Computed values

* monoclinic LiAsSe2 (space group C2/m): DFT (r2SCAN) lattice parameter a 7.939 Å, length of lattice vector b 7.960 Å, lattice constant c 5.734 Å
* rhombohedral Hf2Ti3C5 (space group R-3m), W replacing Ti (site 2 of 2), 16.7% W: DFT-PBE lattice parameter a 3.165 Å, lattice constant c 38.62 Å, ⟨d⟩ from the doped site to its 6 NNs 2.200 Å, change in average atomic volume 0.006 %
* trigonal Ga3N2As (space group P3m1), S replacing N (site 1 of 2), 1 in 8: DFT (r2SCAN) lattice parameter a 3.537 Å, lattice constant c 8.698 Å, ⟨d⟩ from the doped site to its 4 NNs 2.401 Å, change in average atomic volume 6.336 %
* In2ScAlN4 (space group Cm): DFT-PBE lattice parameter a 12.55 Å, length of lattice vector b 3.436 Å, lattice constant c 6.013 Å, density 5.215 g/cm^3, average distance from each atom to its closest neighbor 2.020 Å, conventional unit cell angle β 118.5 deg
* rhombohedral Zn2NCl (space group R3m): PBE+D3(BJ) lattice parameter a 3.447 Å, lattice constant c 19.35 Å, density 4.509 g/cm^3, average distance from each atom to its closest neighbor 2.053 Å, mean interlayer spacing ⟨d⟩ 6.449 Å
* cubic SmAgCu4 (space group F-43m): DFT-PBEsol (remark: not the ground state) lattice parameter a 7.104 Å; vs experiment: a = 7.186 Å (AuBe5 type, powder, X-ray diffraction)
* WSBr (space group F-43m), V substituting for W, 1 in 8: DFT-PBE lattice parameter a 10.06 Å, ⟨d⟩ from the doped site to its 3 NNs 2.304 Å, change in average atomic volume -0.090 %
* GaAlP2 (space group Cm), Ni substituting for Al (site 1 of 2), under +0.8% of biaxial strain in the (001) plane ({311} on the underlying cubic axes), 25% Ni: DFT-PBEsol lattice parameter a 12.89 Å, length of lattice vector b 3.891 Å, lattice constant c 6.513 Å, ⟨d⟩ from the doped site to its 4 NNs 2.207 Å, change in average atomic volume -2.280 %
* trigonal CdZnSSe (space group P3m1), N replacing S, under -1% of biaxial strain in the (0001) plane (on the ordered crystal's own axes), 1 in 9: DFT-PBE lattice parameter a 4.079 Å, lattice constant c 6.724 Å, ⟨d⟩ from the doped site to its 4 NNs 2.135 Å, change in average atomic volume -1.290 %
* monoclinic Mo3SSe4Te (space group Cm), P replacing Se (site 1 of 4), 1 in 12: PBE+D3(BJ) lattice parameter a 12.57 Å, length of lattice vector b 3.309 Å, lattice constant c 9.907 Å, ⟨d⟩ from the doped site to its 3 NNs 2.418 Å, change in average atomic volume -2.434 %
* monoclinic GeSSe (space group C2): DFT-PBEsol lattice parameter a 10.88 Å, length of lattice vector b 5.774 Å, lattice constant c 5.576 Å
* orthorhombic Sn2S3Se (space group Pmc21), P replacing Se, 1 in 4: PBE+D3(BJ) lattice parameter a 3.696 Å, length of lattice vector b 6.459 Å, lattice constant c 11.52 Å, ⟨d⟩ from the doped site to its 3 NNs 2.602 Å, change in average atomic volume -2.252 %
* orthorhombic PdSeS (space group Pca21): rev-vdW-DF2 lattice parameter a 5.777 Å, length of lattice vector b 5.686 Å, lattice constant c 7.375 Å
* AuAg3, film, in (0001) orientation,, about 7 Å thick: DFT-PBE lattice parameter a 5.858 Å, average distance from each atom to its closest neighbor 2.921 Å, out-of-plane distance between the outermost atoms 4.797 Å
* HfTiO4 (space group P2/c): DFT-PBEsol lattice parameter a 5.462 Å, length of lattice vector b 5.475 Å, lattice constant c 5.738 Å, conventional unit cell angle β 118.1 deg
* Ge3Si3N8 (space group Imm2), S substituting for N (site 4 of 4), 1 in 16: DFT (r2SCAN) lattice parameter a 5.697 Å, length of lattice vector b 5.776 Å, lattice constant c 8.113 Å, ⟨d⟩ from the doped site to its 4 NNs 2.239 Å, change in average atomic volume 5.059 %